Crystal & Space group & Method & Result \\
\hline
C8H8INO4S & P-1, no. 2 & r²SCAN+rVV10 & hole effective mass at 15° from the a axis 41 m0 \\
C8H12Ag2FeN4O2S2 & P2_1/c, no. 14 & r²SCAN+rVV10 & effective hole mass parallel to b 11 m0; hole eff. mass (5° from bc-plane normal) 14 m0; mh at 5° to [001] 24 m0 \\
Pt2SeS & P-4m2 & r²SCAN & hole effective mass mh* in the (001) plane 0.73 m0; hole eff. mass (c direction) 1.5 m0 \\
TiSi2O6 & C2/c, no. 15 & r²SCAN & effective hole mass parallel to b 1.5 m0; hole eff. mass (c direction) 2.3 m0; effective hole mass mh along the reciprocal axis a* 29 m0 \\